Simulation summary

Formula & Symmetry & System & experiment & Theory & Remark & Result \\
\hline
PtGaSi & P4/nmm & - & - & r2SCAN & - & ΔE$_f$ -0.6 eV atom⁻¹ \\
Hf$_3$Zr$_3$MnInBi & P$\bar{6}$ & SL with (m, n) = (1, 1) & - & MACE-MPA-0 (machine-learned potential) & doubtful: it relaxed to a cell whose proportions differ from the given one's by over 8% & compression modulus 101 GPa \\
LaAg2AlPb & I4mm & 1 + 1 superlattice & - & PBEsol+D3(BJ) & doubtful: it includes the strain energy of another functional's geometry & ΔE$_f$ -0.3 eV atom⁻¹ \\
Cs$_2$Cu$_2$SSe & Amm2 & - & - & PET-MAD-S 1.6 (machine-learned potential) & - & Hill shear modulus 6.86 GPa; modulus of elasticity (Hill average) 17.96 GPa; Poisson's ratio from the Hill-averaged bulk and shear moduli 0.310; isotropic aggregate V$_P$ 2.510 km/s; polycrystalline shear wave velocity 1.317 km/s; Debye temperature from elastic constants 133.7 K \\
RbTlF$_2$ & Amm2 & SL with (m, n) = (1, 1) & - & rev-vdW-DF2 & - & average volume per atom 23 Å³/atom \\
MnFe & Pm-3m & - & - & PBEsol & - & ρ$_{calc}$ 8.636 g/cm3; average distance from each atom to its closest neighbor 2.401 angstrom; lattice parameter a 2.772 angstrom; mean nearest-neighbour (NN) distance of manganese for a coordination number of 8 2.401 angstrom \\
PbAt$_2$ & - & 2D slab, bilayer, parallel stacking, At above subsurface At & - & HSE06 & - & computed E$_g$^dir 2.552 eV \\
Sc$_4$Co$_3$Ga & P4/mmm & - & - & r2SCAN & doubtful: it includes the strain energy of another functional's geometry & ΔE$_f$ -0.4 eV atom⁻¹ \\
Zr2TaAu & P4/mmm & - & - & vdW-DF3-opt1 & - & mean density of states in a window of roughly ±0.4 eV centred on E$_F$ 1.033 states/eV per atom \\
TiNb & P-6m2 & 1 + 1 superlattice & - & r2SCAN & - & ρ$_{calc}$ 6.542 g/cm3; average distance from each atom to its closest neighbor 2.913 angstrom; lattice parameter a 2.913 angstrom; cell length c 4.863 angstrom; mean nearest-neighbour (NN) distance of titanium for a coordination number of 12 2.935 angstrom; mean nearest-neighbour (NN) distance of niobium for a coordination number of 12 2.935 angstrom \\
Ru$_2$CuAl$_2$ & I4mm & - & - & r2SCAN & - & lattice parameter a 2.965 angstrom; cell length c 14.86 angstrom; ρ$_{calc}$ 8.126 g/cm3; average distance from each atom to its closest neighbor 2.555 angstrom; mean nearest-neighbour (NN) distance of ruthenium for a coordination number of 8 2.578 angstrom \\
Ta$_3$Ag & P4/mmm & - & - & r2SCAN & - & ΔE$_f$ 0.2 eV atom⁻¹ \\
wurtzite GaP & - & - & GaP (F-43m): bulk modulus 89.3 GPa & HSE06 & - & compression modulus 89 GPa \\
K$_6$OSe$_2$ & P$\bar{3}$m1 & - & - & LDA & - & CBM effective mass 0.27 m_e \\
AlGaSnBi$_2$ & P4/nmm & SL with (m, n) = (1, 1) & - & HSE06 & doubtful: it includes the strain energy of another functional's geometry & ΔE$_f$ 0.2 eV atom⁻¹ \\
Ti3Zn & Pm-3m & - & - & TM & doubtful: it includes the strain energy of another functional's geometry & ΔE$_f$ -0.1 eV atom⁻¹ \\
Ti$_2$FeIr & Fm$\bar{3}$m & - & - & PBEsol+SOC & - & computed energy gap 0.0 eV \\
Ag$_2$CuNi & Cmmm & SL with (m, n) = (1, 1) & - & LDA & - & mean density of states in a window of roughly ±0.4 eV centred on E$_F$ 0.674 states/eV per atom \\
orthorhombic Ga$_2$Se$_3$ & - & - & Ga2Se3 (β, Cc): band gap 2.04 eV (77 K, indirect, electroabsorption) & B3PW91 & - & computed energy gap 1.9 eV \\
CeSnO$_4$ & P4/nmm & SL with (m, n) = (2, 2) & - & HSE06 & - & computed energy gap 2.3 eV \\
YIrAs & I41md & - & - & PET-MAD-S 1.6 (machine-learned potential) & - & average volume per atom 20 Å³/atom \\
MgCrN$_2$ & P6$_3$/mmc & - & - & r2SCAN & - & average volume per atom 9 Å³/atom \\
Cs$_2$LuScTe$_4$ & R$\bar{3}$m & SL with (m, n) = (1, 1) & - & HSE06 & - & ΔE$_f$ -1.5 eV atom⁻¹ \\
Co$_2$CuAl$_3$ & Cmmm & - & - & SevenNet-0 (machine-learned potential) & - & Hill shear modulus 43.95 GPa; modulus of elasticity (Hill average) 120.8 GPa; Γ-point frequency of the computational cell's topmost phonon branch 313.5 cm^-1; Poisson's ratio from the Hill-averaged bulk and shear moduli 0.374; isotropic aggregate V$_P$ 6.048 km/s; polycrystalline shear wave velocity 2.716 km/s \\